When a neutral O atom on C's site in 4H-SiC(11$\bar{2}$0) with hydrogen surface termination (simulation cell of area 1.07 nm²) is calculated with HSE06-D3(BJ)//r2SCAN+rVV10 (remark: r2SCAN+rVV10 missed its lab check; its electronic state is in doubt; the dopant has lost some of that site's bonds), the segregation energy from the fifth atomic layer to the top atomic layer, with that site's H gone to the gas as ½ H2 (negative if favourable) is -1.50 eV.